Crystal  Symmetry  System  Method  Remark  Substitution energy E_sub [eV]
ZnAl2Se3Te  P1  Cu substituting for Zn, 1 in 5  PET-OMat-S (machine-learned potential)  -  1.19
Sr2Rh5Ge4  Fmmm  Sb_Ge defect, substitution level 1/12  vdW-DF3-opt1  doubtful: it includes the strain energy of another functional's geometry  0.38
Cd4Hg2SSe5  R3  As_Hg defect (site 1 of 2), substitution level 1/4  BLYP  doubtful: it includes the strain energy of another functional's geometry  2.01
Fe3Pt4Ni  Pmma  Cu substituting for Fe (site 2 of 3), 1 in 12  r2SCAN meta-GGA  doubtful: the cells may differ in a second way, such as a distortion that only some of them made, so their differences needn't come from the stated change  0.16
LaAuGa2  R-3m  In_Ga defect, substitution level 1/16  HSE06 hybrid DFT  -  0.40
MgO8Cl2  P2_1/c  S_O defect (site 4 of 4), substitution level 1/32  r2SCAN meta-GGA  -  2.83
W2Mo4C5Si  P3m1  Sb_Si defect, substitution level 1/4  MS-PBEl  doubtful: it includes the strain energy of another functional's geometry  2.19
Ir2Si  Pnma  Ni substituting for Si, 1 in 8  HSE06 hybrid DFT  -  2.59